First-principles data

Calculations on Pt3 S3 Se1 Te2 [P3m1] (-1.2% biaxial strain in the (0001) plane) with MS-PBEl yield a density of states N(E) averaged over approximately EF ± 0.2 eV of 0.264 states/eV per atom.
With MS-PBEl, we obtain for Lu2 Mg1 O1 Y1 [P4/mmm] a density of states N(E) averaged over approximately EF ± 0.2 eV of 0.544 states/eV per atom.
With rev-vdW-DF2, we obtain for ordered In₀.₅Al₀.₅Si [P4/mmm] a density of states N(E) averaged over approximately EF ± 0.2 eV of 0.441 states/eV per atom and a ⟨vF⟩ of 9.296 10⁵ m/s.
With DFT (PBEsol), we obtain for HfTiB4 [P6/mmm] a density of states N(E) averaged over approximately EF ± 0.2 eV of 0.134 states/eV per atom, an unscreened plasma energy averaged over polarisation directions of 4.087 eV, a free-carrier plasma energy in the ab plane of 4.310 eV, an unscreened plasma frequency along c of 3.599 eV, a directionally averaged resistivity–mean free path product of 21.95 10⁻¹⁶ Ω m² and a bulk resistivity × MFP, basal plane of 19.19 10⁻¹⁶ Ω m².
Calculations on Sn1 Ta1 V1 [Imma] with N12 yield a density of states N(E) averaged over approximately EF ± 0.2 eV of 0.815 states/eV per atom.
Calculations on Co1 Rh7 [Fm3̄m] with DFT (PBEsol) (remark: not the ground state) yield a density of states N(E) averaged over approximately EF ± 0.2 eV of 1.339 states/eV per atom, a spin polarization near the Fermi level of 1.64 %, a polycrystalline shear modulus in the Voigt-Reuss-Hill approximation of 158.4 GPa, a Hill-averaged Young's modulus of 399.2 GPa, a C11 of 426.1 GPa and a C12 of 202.2 GPa.
With DFT (PBEsol), we obtain for C2 Nb3 P2 Ti1 [P3m1] a density of states N(E) averaged over approximately EF ± 0.2 eV of 0.280 states/eV per atom, a polycrystalline shear modulus in the Voigt-Reuss-Hill approximation of 154.3 GPa, a Hill-averaged Young's modulus of 379.0 GPa, a C11 of 389.6 GPa, a C12 of 118.8 GPa and a C13 of 168.0 GPa.
With vdW-DF3-opt1, we obtain for Ag1 Ga2 Pd1 Ti2 [P6̄m2] a density of states N(E) averaged over approximately EF ± 0.2 eV of 0.754 states/eV per atom.